monoclinic AuGeNbO5 (P21/c)
functional: r²SCAN
volumetric mass density: 6.86 g/cm^3
energy above the convex hull of competing phases: 57 meV atom⁻¹
cohesive energy: 5.40 eV per atom

trigonal Si2O3F2 (P321)
functional: r²SCAN
volumetric mass density: 2.20 g/cm^3
energy above the convex hull of competing phases: 2 meV atom⁻¹
cohesive energy: 5.96 eV per atom

ScGe3As5 (P3m1)
functional: r2SCAN+rVV10
volumetric mass density: 5.21 g/cm^3
energy above the convex hull of competing phases: 39 meV atom⁻¹
cohesive energy: 3.89 eV per atom
density of states at the Fermi energy: 0.09 per eV per atom

HfRu5Cu2 (Pma2)
functional: r²SCAN
volumetric mass density: 11.99 g/cm^3
energy above the convex hull of competing phases: 222 meV atom⁻¹
cohesive energy: 5.70 eV per atom
density of states at the Fermi energy: 0.87 per eV per atom

LiBe4BN4 (R-3m)
functional: r²SCAN
volumetric mass density: 2.41 g/cm^3
energy above the convex hull of competing phases: 135 meV atom⁻¹
cohesive energy: 5.27 eV per atom

Zr2GeO2 (Cmcm)
functional: r²SCAN
volumetric mass density: 6.64 g/cm^3
energy above the convex hull of competing phases: 75 meV atom⁻¹
cohesive energy: 6.71 eV per atom
density of states at the Fermi energy: 0.12 per eV per atom

orthorhombic ordered In0.5Ga1.5O3 (Pbca)
functional: r²SCAN
volumetric mass density: 5.92 g/cm^3
energy above the convex hull of competing phases: 42 meV atom⁻¹
cohesive energy: 4.78 eV per atom

orthorhombic SrSn (Cmcm)
functional: r²SCAN
volumetric mass density: 4.91 g/cm^3
energy above the convex hull of competing phases: -77 meV atom⁻¹
cohesive energy: 3.30 eV per atom
density of states at the Fermi energy: 0.37 per eV per atom
experiment: density = 5.02 g/cm³ (CrB type, X-ray diffraction)

cubic LiNbFeGa (F-43m)
functional: r²SCAN
volumetric mass density: 7.01 g/cm^3
energy above the convex hull of competing phases: 126 meV atom⁻¹
cohesive energy: 4.02 eV per atom
density of states at the Fermi energy: 0.21 per eV per atom

orthorhombic Cr2IrSe5 (Pnma)
functional: r2SCAN+rVV10
volumetric mass density: 7.25 g/cm^3
energy above the convex hull of competing phases: 16 meV atom⁻¹
cohesive energy: 4.24 eV per atom

monoclinic NiPd5 (C2/m)
functional: r²SCAN
volumetric mass density: 11.33 g/cm^3
energy above the convex hull of competing phases: 18 meV atom⁻¹
cohesive energy: 4.19 eV per atom
density of states at the Fermi energy: 0.86 per eV per atom

Co3RhSi2 (R-3m)
functional: r²SCAN
volumetric mass density: 8.08 g/cm^3
energy above the convex hull of competing phases: 16 meV atom⁻¹
cohesive energy: 5.26 eV per atom
density of states at the Fermi energy: 0.49 per eV per atom